Simulation summary

Pt2Ni3Al5 (110) surface (No. 123), thickness t = 4.2 Å / PBEsol+DMFT / largest long-lived d-shell local moment in the paramagnetic state: 0.098 μ_B / maximum instantaneous local moment of a d shell: 0.959 μ_B / m*/m_band: 1.188
MoO2 (molybdenum dioxide), slab cut parallel to the (111) plane, thickness: approx. 8 Å / PBEsol+DMFT / largest long-lived d-shell local moment in the paramagnetic state: 1.856 μ_B / maximum instantaneous local moment of a d shell: 2.184 μ_B
NdNiSb2 (No. 129) / PBEsol+DMFT / largest long-lived d-shell local moment in the paramagnetic state: 0.085 μ_B / maximum instantaneous local moment of a d shell: 0.958 μ_B / m*/m_band: 1.208
NbPd6Zn (P4/mmm) / PBEsol+DMFT / largest long-lived d-shell local moment in the paramagnetic state: 0.074 μ_B / maximum instantaneous local moment of a d shell: 1.734 μ_B
4Hb-TaS2 (P63/mmc), Ni substituting for Ta (site 1 of 2), 25% Ni / PBEsol+DMFT / largest long-lived d-shell local moment in the paramagnetic state: 0.000 μ_B / maximum instantaneous local moment of a d shell: 1.101 μ_B
Ni7Au2 (No. 162) / PBEsol+DMFT / largest long-lived d-shell local moment in the paramagnetic state: 0.404 μ_B / maximum instantaneous local moment of a d shell: 1.036 μ_B
Nb2Co7 (001) surface (No. 12), thickness t = 5.8 Å / PBEsol+DMFT / largest long-lived d-shell local moment in the paramagnetic state: 0.731 μ_B / maximum instantaneous local moment of a d shell: 1.782 μ_B / m*/m_band: 1.904
orthorhombic dicobalt silicide, gold-for-silicon substitution, substituted fraction x = 1/8 / PBEsol+DMFT / largest long-lived d-shell local moment in the paramagnetic state: 0.525 μ_B / maximum instantaneous local moment of a d shell: 1.486 μ_B
CsCl-type CoSi (Pm-3m), Nb substituting for Co, 25% Nb / PBEsol+DMFT / largest long-lived d-shell local moment in the paramagnetic state: 0.168 μ_B / maximum instantaneous local moment of a d shell: 1.667 μ_B
ZrNi4P2 (001) surface (No. 136), thickness t = 5.3 Å / PBEsol+DMFT / largest long-lived d-shell local moment in the paramagnetic state: 0.105 μ_B / maximum instantaneous local moment of a d shell: 1.005 μ_B / m*/m_band: 1.397
K2H2MnOF5 (No. 11), neutral vacant oxygen site, 44-atom host supercell / PBEsol+DMFT (remark: not the ground state) / largest long-lived d-shell local moment in the paramagnetic state: 3.918 μ_B / maximum instantaneous local moment of a d shell: 3.967 μ_B
Fe6Co2PdPtNi2 (No. 8) / PBEsol+DMFT / largest long-lived d-shell local moment in the paramagnetic state: 2.322 μ_B / maximum instantaneous local moment of a d shell: 2.643 μ_B
spinel nickel germanate / PBEsol+DMFT / largest long-lived d-shell local moment in the paramagnetic state: 1.872 μ_B / maximum instantaneous local moment of a d shell: 1.906 μ_B
K2NiF4-type dicalcium silicate, palladium-for-calcium substitution, with 25% palladium / PBEsol+DMFT / largest long-lived d-shell local moment in the paramagnetic state: 0.024 μ_B / maximum instantaneous local moment of a d shell: 0.805 μ_B
Sc4FeGa3 (No. 123) / PBEsol+DMFT / largest long-lived d-shell local moment in the paramagnetic state: 0.210 μ_B / maximum instantaneous local moment of a d shell: 1.685 μ_B / m*/m_band: 1.065
ScCrAs2 (11-20) surface (No. 166), thickness t = 5.6 Å / PBEsol+DMFT / largest long-lived d-shell local moment in the paramagnetic state: 3.619 μ_B / maximum instantaneous local moment of a d shell: 3.834 μ_B
Mg2InCr3S8 (No. 166) / PBEsol+DMFT (remark: not the ground state) / largest long-lived d-shell local moment in the paramagnetic state: 3.143 μ_B / maximum instantaneous local moment of a d shell: 3.343 μ_B
chalcopyrite CuBSe2 (I-42d), Cr substituting for Cu, 1 in 8 / PBEsol+DMFT / largest long-lived d-shell local moment in the paramagnetic state: 4.637 μ_B / maximum instantaneous local moment of a d shell: 4.678 μ_B
pyrite-type palladium pernitride, iridium-for-palladium substitution, substituted fraction x = 1/16 / PBEsol+DMFT / largest long-lived d-shell local moment in the paramagnetic state: 0.034 μ_B / maximum instantaneous local moment of a d shell: 0.980 μ_B
Co3PdNi (No. 63) / PBEsol+DMFT / largest long-lived d-shell local moment in the paramagnetic state: 1.124 μ_B / maximum instantaneous local moment of a d shell: 1.713 μ_B / m*/m_band: 2.447
Fe2Si (diiron silicide) (No. 164) / PBEsol+DMFT / largest long-lived d-shell local moment in the paramagnetic state: 2.298 μ_B / maximum instantaneous local moment of a d shell: 2.571 μ_B
MgCu2O3 (No. 59) / PBEsol+DMFT / largest long-lived d-shell local moment in the paramagnetic state: 0.852 μ_B / maximum instantaneous local moment of a d shell: 0.936 μ_B
La2ZnRhO6 (010) surface (No. 14), thickness t = 5.7 Å / PBEsol+DMFT / largest long-lived d-shell local moment in the paramagnetic state: 0.732 μ_B / maximum instantaneous local moment of a d shell: 1.393 μ_B
B11 TiAg, hafnium-for-titanium substitution, substituted fraction x = 1/16 / PBEsol+DMFT / largest long-lived d-shell local moment in the paramagnetic state: 0.115 μ_B / maximum instantaneous local moment of a d shell: 1.671 μ_B
Sc4Co3Ge (No. 123) / PBEsol+DMFT / largest long-lived d-shell local moment in the paramagnetic state: 0.342 μ_B / maximum instantaneous local moment of a d shell: 1.446 μ_B / m*/m_band: 1.553
FeCo3Ni3 (No. 176), neutral vacant cobalt site, 28-atom host supercell / PBEsol+DMFT / largest long-lived d-shell local moment in the paramagnetic state: 2.508 μ_B / maximum instantaneous local moment of a d shell: 2.744 μ_B
Co2Ag3Cu3 (No. 12) / PBEsol+DMFT / largest long-lived d-shell local moment in the paramagnetic state: 1.349 μ_B / maximum instantaneous local moment of a d shell: 1.773 μ_B / m*/m_band: 4.104
D019 MoCo3, aluminum-for-molybdenum substitution, substituted fraction x = 1/6 / PBEsol+DMFT / largest long-lived d-shell local moment in the paramagnetic state: 0.257 μ_B / maximum instantaneous local moment of a d shell: 1.771 μ_B
MnAsS4, tin-for-arsenic substitution in a sheet, substituted fraction x = 1/6 / PBEsol+DMFT / largest long-lived d-shell local moment in the paramagnetic state: 2.603 μ_B / maximum instantaneous local moment of a d shell: 2.944 μ_B
ScTa4Fe5 (No. 123) / PBEsol+DMFT / largest long-lived d-shell local moment in the paramagnetic state: 0.874 μ_B / maximum instantaneous local moment of a d shell: 1.847 μ_B / m*/m_band: 1.889
Sc3MnCu2Pb3 (No. 38) / PBEsol+DMFT / largest long-lived d-shell local moment in the paramagnetic state: 3.572 μ_B / maximum instantaneous local moment of a d shell: 3.683 μ_B
NiTi2O5 (No. 63), neutral vacant oxygen site (next to 2 Ni and 2 Ti), 48-atom host supercell / PBEsol+DMFT / largest long-lived d-shell local moment in the paramagnetic state: 1.866 μ_B / maximum instantaneous local moment of a d shell: 1.917 μ_B